Simulation summary

Compound  System  Functional  Remark  Result
Ge(100)-(2×1):Cl with Cl–Ge–Ge–Cl dimers  Ru atom (in O4Ru; bonded to 4 O) of reacted RuO4 (inserted into a surface bond), coverage 0.78 × 10¹⁴ cm⁻²  r2SCAN ΔSCF on r2SCAN+rVV10 geometries  not checked against measurements; other products may be lower; less sure, as electrons probably drifted into a level that the hole pulls down; less sure for a transition metal in a compound  ΔBE(Ru 3d5/2) vs. gas-phase RuO4 (reference Ru bonded to 4 O) -7.31 eV; final-state effect on the Ru 3d5/2 core-electron binding energy shift from Ru bonded to 4 O in gaseous RuO4 -3.12 eV
Si0.5Ge0.5(100)-(2×1):Cl with one Cl per dimer atom  Ru atom (in O3Ru; bonded to 3 O, and to Ge of the surface) of reacted RuO4 (split into O2Ru (on Ge and Si), O (on Ge and Si) and O (on Si)), coverage 0.82 × 10¹⁴ cm⁻²  HSE06 ΔSCF on r2SCAN+rVV10 geometries  not checked against measurements; one random arrangement of the alloy; other products may be lower; less sure, as electrons probably drifted into a level that the hole pulls down; less sure for a transition metal in a compound  ΔBE(Ru 3d5/2) vs. gas-phase RuO4 (reference Ru bonded to 4 O) -8.58 eV
clean RuAl(110)  surface Ru atom (bonded to 6 Al and 4 Ru, and to O of the adsorbate; level with the adsorbate-free surface's top heavy atom) beside intact adsorbed phenol, coverage 1.00 × 10¹⁴ cm⁻²  PBEsol ΔSCF on r2SCAN+rVV10 geometries  its lab check passed, but had no case like this  Ru 3d5/2 binding energy shift relative to the substrate peak -0.05 eV